Simulation summary

| crystal | space group | case | method | result |
|---|---|---|---|---|
| (100) Ca3AlO surface | Pm-3m, cubic | - | PBEsol | surface energy 0.78 J/m² |
| PbCdF6 | R-3, rhombohedral | - | r2SCAN | shear modulus 14 GPa; Young's modulus 33 GPa |
| ScZrTi | P-6m2, hexagonal | - | r2SCAN+rVV10 | bulk modulus 78 GPa |
| NaInSn3Ge2 | P21212, orthorhombic | temperature: 300, bands: hse06, carriers: electrons, doping: 19 | AMSET without the carriers' screening of phonons (r2SCAN's bands fitted to HSE06's, with spin-orbit coupling) | mobility of electrons at 300 K by AMSET 1617 cm²/(V s); mobility of electrons at 300 K by AMSET along the second-best axis 1590 cm²/(V s); share of polar phonons in the pure crystal's scattering of electrons at 300 K 93 %; rate at which polar phonons scatter electrons in the pure crystal at 300 K 7.9 per ps; mobility with 10¹⁹ electrons per cm³ at 300 K by AMSET 925 cm²/(V s); conductivity with 10¹⁹ electrons per cm³ at 300 K by AMSET 1483 S/cm |